| crystal | symmetry | system | functional | remark | result |
|---|---|---|---|---|---|
| tetragonal intermetallic Fe5Pt4(110) surface | I4/mmm | - | RPBE | on (110), next to Pt | RPBE activation energy for H2 dissociation from the gas phase 0.16 eV; H2 dissociation TS energy (RPBE) 0.16 eV |
| Zr2Ta3Si4 | P21/c | (100) surface | RPBE | on (100), nearest to Ta | RPBE activation energy for H2 dissociation from the gas phase 0.21 eV |
| tetragonal yttrium ruthenium silicide (YRu2Si2) | I4/mmm | (001)-oriented surface | RPBE | on (001), next to Si and Y | RPBE activation energy for H2 dissociation from the gas phase 0.46 eV; ΔE‡(H2* dissociation, RPBE) 0.53 eV; H2 dissociation TS energy (RPBE) 0.46 eV; final-state energy EFS for H2 dissociation (adjacent fragments, RPBE) -0.28 eV |
| Ti3CSb | Cmcm | (010) surface | RPBE | on the first side of (010), next to Ti | RPBE activation energy for H2 dissociation from the gas phase 0.026 eV; ΔE‡(H2* dissociation, RPBE) 0.17 eV; H2 dissociation TS energy (RPBE) 0.03 eV; final-state energy EFS for H2 dissociation (adjacent fragments, RPBE) -1.09 eV |
| Pt7ZnGe2 | I4/mmm | (001) surface | RPBE | on the first side of (001), next to Pt | RPBE activation energy for H2 dissociation from the gas phase 0.49 eV; H2 dissociation TS energy (RPBE) 0.49 eV; final-state energy EFS for H2 dissociation (adjacent fragments, RPBE) -0.46 eV |
| Mn2FeGe3 | Cmmm | (001) surface | RPBE | on the Mn2FeGe side of (001), nearest to Mn | RPBE activation energy for H2 dissociation from the gas phase 0.18 eV; H2 dissociation TS energy (RPBE) 0.18 eV |
| hexagonal intermetallic TmMgAu(11-21) surface | P-62m | - | RPBE | on the TmAu side of (11−21), next to Tm | RPBE activation energy for H2 dissociation from the gas phase 0.153 eV; H2 dissociation TS energy (RPBE) 0.15 eV |
| orthorhombic intermetallic Na2Bi(110) surface | Immm | - | RPBE | on (110), next to Bi and Na | RPBE activation energy for H2 dissociation from the gas phase 1.45 eV; H2 dissociation TS energy (RPBE) 1.45 eV; final-state energy EFS for H2 dissociation (adjacent fragments, RPBE) 1.14 eV |
| Th3P4-type Nd3Se4(211) surface | - | - | RPBE | on the first side of (211), next to Nd | RPBE activation energy for H2 dissociation from the gas phase 0.257 eV; H2 dissociation TS energy (RPBE) 0.26 eV; final-state energy EFS for H2 dissociation (adjacent fragments, RPBE) -0.90 eV |
| tetragonal LaZnSbO(102) surface | P4/nmm | - | RPBE | on (102), next to La and O | RPBE activation energy for H2 dissociation from the gas phase 0.87 eV; H2 dissociation TS energy (RPBE) 0.87 eV; final-state energy EFS for H2 dissociation (adjacent fragments, RPBE) 0.80 eV |
| zinc-blende GaSb(110) surface | - | - | RPBE | on (110), next to Ga and Sb | RPBE activation energy for H2 dissociation from the gas phase 1.20 eV; H2 dissociation TS energy (RPBE) 1.20 eV; final-state energy EFS for H2 dissociation (adjacent fragments, RPBE) 0.36 eV |
| Pt2In3 | P-3m1 | (01-11) surface | RPBE | on (01−11), next to Pt | RPBE activation energy for H2 dissociation from the gas phase 0.46 eV; H2 dissociation TS energy (RPBE) 0.46 eV; final-state energy EFS for H2 dissociation (adjacent fragments, RPBE) 0.25 eV |